DFT results

DFT-r2SCAN gives Ca3RhCu in P2_1/m, No. 11 a V/N of 24.7 Å^3/atom.

DFT-PBEsol predicts that the (11-20) surface of VCoSi in R-3m (5.6 Å film) has a calculated electronic band gap of 0.00 eV.

PBEsol+D3(BJ) gives the (10-10) surface plane of Ca3STe2 in P6_3/mmc, No. 194 (11.0-Å-thick slab) (remark: doubtful: the cells may differ in a second way, such as a distortion that only some of them made, so their differences needn't come from the stated change) an E_surf of 1.39 J m-2.

DFT-HSE06 gives the (001) surface plane of ZrTiSn in I4/mmm, No. 139 (7.8-Å-thick slab) a magnetic moment of 0.68 μ_B/atom.

DFT-r2SCAN predicts that Ta2V2Si4AsP3 in I4mm, No. 107 has an electronic density of states near the Fermi level (within about 0.4 eV) of 0.231 states/eV per atom and a mixing energy relative to TaVSi2As2 and TaVSi2P2 in the P4mm structure of 17.50 meV per atom.

DFT-PBEsol gives Cd5Zn2Se7 in R3m, No. 160 a calculated largest energy gap near the Fermi level of 0.520 eV and a calculated energy separation between the highest filled and lowest empty states of 0.520 eV.

DFT-HSE06 predicts that the (010) surface plane of ScAgSnS3 in Cmcm, No. 63 (6.8-Å-thick slab) has an IP of 5.70 eV.

DFT-HSE06 predicts that Sc2Ni in Fd-3m, No. 227 (remark: doubtful: it includes the strain energy of another functional's geometry) has an enthalpy of formation of -0.37 eV atom⁻¹.

MS-B86bl predicts that the (11-20) surface plane of Sc2GeTe in R3m, No. 160 (4.0-Å-thick slab) (remark: doubtful: it includes the strain energy of another functional's geometry) has an E_surf of 0.94 J m-2.

HISS gives the (100) surface plane of PdAu2Zn6 in C2/m, No. 12 (8.3-Å-thick slab) (remark: doubtful) an electronic density of states near the Fermi level (within about 0.2 eV) of 0.283 states/eV per atom.

OFR2 predicts that a neutral H interstitial in Y10Sn3As3 in P-62m (32-atom cell, from the pure elements) (remark: doubtful: it includes the strain energy of another functional's geometry) has an E_form of -0.67 eV.

DFT-r2SCAN predicts that the (110) surface plane of Y2NiIn in P4/mmm, No. 123 (12.0-Å-thick slab) has an E_surf of 1.02 J m-2.

r2SCAN+rVV10 gives the (11-20) surface of hexagonal CsVCl3 in P63/mmc (14.4 Å film) (remark: not the ground state) a max. atomic spin moment ms of 2.618 μ_B.

v2-sregTM gives MnAl in Pm-3m an electronic density of states near the Fermi level (within about 0.4 eV) of 0.790 states/eV per atom, a near-EF spin polarization of -18.70 % and a max. atomic spin moment ms of 2.818 μ_B. Experiment gives MnAl (τ, P4/mmm) an ordered moment of 1.94 μB (for Mn).

N12 gives a F-on-O substitution (2-fold site) in lithium niobate (LiNbO3) in Pm, No. 6 (1 out of 18) (remark: doubtful: it includes the strain energy of another functional's geometry) a ΔE_sub of -0.81 eV.

DFT-PBEsol predicts that a Zr-on-Sc substitution in ScRhAu2 in P4/mmm, No. 123 (1 out of 8) has an electronic density of states near the Fermi level (within about 0.4 eV) of 0.252 states/eV per atom.

DFT-r2SCAN gives a Sn-on-Se substitution in zinc-blende cadmium selenide in F-43m, No. 216 (1 out of 16) a cell spin magnetic moment of 2 μ_B and a max. atomic spin moment ms of 0.500 μ_B.

DFT-PBEsol predicts that a Li-on-Mg substitution (12-fold site) in Mg8YAg4 in C2/m, No. 12 (1 out of 16) has a ΔE_sub of 0.05 eV.

PET-OMAD-S (machine-learned potential) predicts that Zr4NbC2N3 in R3m has a Hill shear modulus of 143.6 GPa, an isotropic Young's modulus in the Voigt–Reuss–Hill (VRH) scheme of 359.1 GPa, an elastic modulus C11 of 421.6 GPa, an elastic modulus C12 of 131.9 GPa, an elastic modulus C13 of 166.4 GPa and an elastic modulus C33 of 384.7 GPa.

DFT-PBEsol gives a neutral W vacancy (site 3 of 3) in TaVW4Mo2 in P-4m2 (32-atom cell, from the pure elements) an E_form of 4.02 eV.

DFT-PBEsol predicts that the (10-10) surface plane of Sc3Pd2Al3Si in P-62m, No. 189 (12.2-Å-thick slab) has a calculated electronic band gap of 0.00 eV.

optB88-vdW gives Ti5Rh3 in Im-3m, No. 229 an electronic density of states near the Fermi level (within about 0.4 eV) of 1.092 states/eV per atom.

rVV10 gives a W-on-Mo substitution (site 1 of 3) in Mo2STe3 in P-6m2, No. 187 (1 out of 12) a ΔE_sub of 0.23 eV.

HISS predicts that a neutral vacant Mg site (next to 4 Ag, 8 Mg and 2 Zn) in Mg5Ag2Zn in Pbam, No. 55 (32-atom host supercell) has an electronic density of states near the Fermi level (within about 0.4 eV) of 0.250 states/eV per atom.

vdW-DF2 gives Ag substituting for Pd in Au2PdSn in I-4m2 (1 in 8) (remark: doubtful: it includes the strain energy of another functional's geometry) a ΔE_sub of 0.30 eV.

PBEsol+DMFT gives a (100) film of Zr2Ni2Sb (slab thickness of about 10 Å, indexed in the ordered cell, Ni atoms nearest the surface replaced with Cu) a largest paramagnetic-state d-shell local moment at long times of 0.035 μ_B, a max. d-shell μ_inst of 1.033 μ_B and a ratio of the quasiparticle effective mass to the band mass of 1.046.

DFT-r2SCAN predicts that a sheet of Fe2Ga2S5 in P63/mmc (1 layer) (remark: not the ground state; doubtful: the cells may differ in a second way, such as a distortion that only some of them made, so their differences needn't come from the stated change) has an electronic density of states near the Fermi level (within about 0.2 eV) of 0.502 states/eV per atom.

DFT-PBEsol predicts that Pb substituting for Sb in Sr2Pd4P3Sb in P-4m2 (1 in 4) has an electronic density of states near the Fermi level (within about 0.4 eV) of 0.495 states/eV per atom.

DFT-PBEsol gives a (11-20) film of LaScNi2Si2 (about 8 Å thick (on the ordered crystal's own axes), with Ce for the outermost La) (remark: doubtful) an electronic density of states near the Fermi level (within about 0.2 eV) of 1.218 states/eV per atom and a max. atomic spin moment ms of 0.659 μ_B.

DFT-r2SCAN predicts that a neutral Pt vacancy in PtPd4Se8 in R-3m (52-atom cell) has an average outward movement of the atoms coordinating the defect site of 0.184 Å and a maximum host-atom displacement of 0.184 Å.

DFT-r2SCAN predicts that the (11-20) surface plane of Ca2Mg2Cu in R-3m, No. 166 (5.2-Å-thick slab) has a work function of 3.03 eV.

DFT-r2SCAN predicts that Hf substituting for Cu (site 1 of 2) in kesterite Cu2ZnSnSe4 in I-4 (1 in 10) (remark: doubtful) has a ΔE_sub of -0.08 eV.